Simulation summary

With r²SCAN, we obtain for Ba2MgZn4In3 in P-4m2, no. 115 an elastic constant (C11) of 81.1 GPa, an elastic constant (C12) of 13.8 GPa, an elastic constant (C13) of 34.4 GPa, an elastic constant (C33) of 65.1 GPa, an elastic constant (C44) of 21.5 GPa and an elastic constant (C66) of 21.1 GPa.
With r²SCAN, we obtain for Ru2PdGa3 in Cmmm an elastic constant (C44) of 88.8 GPa, an elastic constant (C55) of 104 GPa and an elastic constant (C66) of 104 GPa.
With r2SCAN+U, we obtain for Ho2NiB4O10 in P21/c, no. 14 an elastic constant (C44) of 137 GPa, an elastic constant (C55) of 135 GPa, an elastic constant (C66) of 118 GPa, an elastic constant (C15) of -2.2 GPa, an elastic constant (C25) of -5.4 GPa and an elastic constant (C35) of 1.8 GPa.
With r²SCAN, we obtain for La3PtIn3Ge2 in P-62m an elastic constant (C11) of 103 GPa, an elastic constant (C12) of 57.1 GPa, an elastic constant (C13) of 51.4 GPa, an elastic constant (C33) of 140 GPa and an elastic constant (C44) of 57.0 GPa.
With r2SCAN+U, we obtain for FeP2O7 in P21 an elastic constant (C11) of 119 GPa, an elastic constant (C12) of 51.8 GPa, an elastic constant (C13) of 35.6 GPa, an elastic constant (C22) of 94.7 GPa, an elastic constant (C23) of 47.1 GPa and an elastic constant (C33) of 69.4 GPa.
Calculations on MoPO4 in Cmcm, no. 63 with r2SCAN+U yield an elastic constant (C44) of 77.0 GPa, an elastic constant (C55) of 104 GPa and an elastic constant (C66) of 43.0 GPa.
With r²SCAN, we obtain for IrP3O9 in Cc an elastic constant (C11) of 122 GPa, an elastic constant (C12) of 58.8 GPa, an elastic constant (C13) of 39.1 GPa, an elastic constant (C22) of 149 GPa, an elastic constant (C23) of 59.9 GPa and an elastic constant (C33) of 90.5 GPa.
With r²SCAN, we obtain for ZrAu2Zn in Pmmn, no. 59 an elastic constant (C44) of 39.0 GPa, an elastic constant (C55) of 9.9 GPa and an elastic constant (C66) of 43.8 GPa.
Calculations on C12H8CoN8 in P-1 with r2SCAN+rVV10 yield an elastic constant (C44) of 12.7 GPa, an elastic constant (C55) of 6.3 GPa, an elastic constant (C66) of 4.7 GPa, an elastic constant (C14) of 3.3 GPa, an elastic constant (C15) of 1.9 GPa and an elastic constant (C16) of -1.2 GPa.
With r2SCAN+U, we obtain for Ba3Fe2TiO9 in P63mc, no. 186 an elastic constant (C11) of 246 GPa, an elastic constant (C12) of 88.8 GPa, an elastic constant (C13) of 66.7 GPa, an elastic constant (C33) of 264 GPa and an elastic constant (C44) of 59.5 GPa.
With r2SCAN+U, we obtain for MnSb4O12 in P1, no. 1 an elastic constant (C11) of 217 GPa, an elastic constant (C12) of 102 GPa, an elastic constant (C13) of 42.0 GPa, an elastic constant (C22) of 261 GPa, an elastic constant (C23) of 52.7 GPa and an elastic constant (C33) of 286 GPa.
With r²SCAN, we obtain for TmNiGa in Pnma, no. 62 an elastic constant (C44) of 48.5 GPa, an elastic constant (C55) of 15.8 GPa and an elastic constant (C66) of 32.2 GPa.